Formula & Space group & Case & Functional & Remark & Result \\
\hline
K(NH3)2NH2 & C2221 & (100) surface, ending in half a plane of K over 2 H, from the bulk band edges & r2SCAN+rVV10 & - & CBM depth below vacuum 0.2 eV \\
Cd2SeS & P3m1 & Nd on Cd's site, site 1a at 0 0 0 & r2SCAN+rVV10 with HSE06 band edges & 4f levels left out & (1+/0) donor level above the valence band 1.71 eV; (1+/0) donor level below the conduction band 0.02 eV \\
Tb-Co-Ga compound Tb2CoGa8 & P4/mmm & (100)-oriented surface, Tb2CoGa3 termination above 5 Ga and, on the other side, 5 Ga termination above Tb2CoGa3 & r²SCAN & - & mean surface energy γ 1.08 J/m2; half the trace of the mean surface stress tensor (tensile positive) 2.0 N/m \\
Nb3SBr3Cl4 & P3m1 & - & r2SCAN+rVV10 & - & volume per atom 23 A^3/atom \\
ordered Hg0.125Cd0.875Te & F-43m & Te_Hg defect & DD-RSH-CAM & further charges may be stable & ZPL energy for electron capture by the +1 charge state 1.11 eV; dFC (electron capture, initial charge state +1) 0.39 eV; mean phonon energy of the q → q − 1 electron-capture transition with q = +1 15 meV; Huang–Rhys factor S (lower bound, electron capture, q = +1) 26.5; configuration-coordinate crossing-point barrier for electron capture by the +1 charge state 0.33 eV; photoluminescence peak energy for radiative recombination of a conduction-band electron with the defect in charge state +1 0.72 eV \\
InN (indium nitride) & - & V_N defect & r2SCAN with HSE06 band edges & further charges may be stable & (1+/0) donor level above the valence band 0.67 eV; (1+/0) donor level below the conduction band 0.00 eV \\
CaW2O6 (calcium tungsten oxide) & Pmn21 & (010)-oriented surface, 2 O termination above Ca & r²SCAN & - & Δz of surface O (positive away from the slab center) -0.03 Å \\
strontium sulfoapatite (Sr10(PO4)6S) & - & (0001)-oriented surface, Sr termination above 3 O, from the bulk band edges & HSE & - & IP 4.6 eV \\
ordered SrSe0.2S0.8 & C2/m & V_Se defect, growth conditions most conducive to defect formation & r2SCAN+rVV10 with HSE06 band edges & further charges may be stable & E_form (EF at midgap) -0.71 eV \\
CoSbS3 & Pnma & Co vacancy, in the growth that favours it most & r2SCAN with HSE06 band edges & further charges may be stable & E_form (EF at midgap) 1.54 eV \\
monoclinic ZrO2 & - & F_i–Ti_Zr complex & HSE & Ti_Zr–F_i can rearrange into a lower defect; shallow levels aren't counted & most negative thermodynamically stable charge state -2 e \\
Ba4Zr3O10 (barium zirconium oxide) & I4/mmm & Dy_Ba defect, reduced coordinates (0, 0, 0.3), position 4e & HSE & further charges may be stable; 4f levels left out & (1+/0) donor level above the valence band 4.69 eV; (1+/0) donor level below the conduction band 0.00 eV \\
spinel Y2MgS4 & Fd-3m & Y on Mg's site & r2SCAN with HSE06 band edges & further charges may be stable & (1+/0) donor level above the valence band 2.74 eV; (1+/0) donor level below the conduction band 0.04 eV \\
Na2UO2(BO3) & Cmcm & (100)-oriented surface, Na (out of NaO) termination above O (out of NaO) and UO3B, from the bulk band edges & r2SCAN+U & - & IP 2.1 eV \\
In(SeO3)(OH) & P-1 & O_i defect & r2SCAN with HSE06 band edges & further charges may be stable & (0/2-) transition level above the valence band 3.48 eV; (0/2-) transition level below the conduction band 1.69 eV \\
A-site-ordered BaLaMn2O6 & - & - & r2SCAN+U & - & calculated E_gap 0.0 eV \\
Zr2NbPd & P4/mmm & (101) surface, ending in Zr over Pd & r²SCAN & - & workfunction 3.3 eV \\
cubic Y2O3 & - & Si_Y–Si_Y complex & HSE & the host may rearrange around Si_Y–Si_Y(0) & metastable (1+/0) donor level above the valence band 4.20 eV; metastable (1+/0) donor level below the conduction band 1.45 eV; metastable (0/1-) acceptor level above the valence band 5.10 eV; metastable (0/1-) acceptor level below the conduction band 0.56 eV \\
Sr2Pd3Ge (strontium palladium germanide) & R-3m & (0001)-oriented surface, Sr termination above 3 Pd & r²SCAN & - & workfunction 2.0 eV \\
beta-Ga2O3 & C2/m & Si_Ga–Li_Ga complex & HSE & - & binding energy of the complex for Fermi level at the host's own trapped hole's level (isolated defects minus complex) -0.35 eV; binding energy of the complex for EF = Ev + Eg/2 (isolated defects minus complex) 0.97 eV; binding energy of the complex for n-type limit, EF = Ec (isolated defects minus complex) 0.97 eV; binding energy of the complex for neutral defects (isolated defects minus complex) 3.53 eV \\
Fe3Se4 & C2/m & (20-1) surface, ending in Se over Se and Fe & r²SCAN & - & workfunction 5.1 eV \\
olivine-type Mg2SiSe4 & - & Si_Se defect, 8d site (0.17, 0.52, 0.25) & DD-RSH-CAM & further charges may be stable & (4+/2+) transition level above the valence band 0.49 eV; (4+/2+) transition level below the conduction band 3.08 eV; (2+/1+) double donor level above the valence band 1.55 eV; (2+/1+) double donor level below the conduction band 2.01 eV; (1+/0) donor level above the valence band 1.74 eV; (1+/0) donor level below the conduction band 1.83 eV \\
BaAgBi0.233P0.767 & P63/mmc & random alloy & r2SCAN+rVV10 & - & mean first-shell distance R for Ag–Bi pairs 2.85 Å; mean first-shell distance R for Ag–P pairs 2.60 Å \\
P2TeSe6 & R3 & - & r2SCAN+rVV10 & - & E_exfol 16.5 meV/Å²; E_exf 66 meV/atom; monolayer ionization potential 5.99 eV \\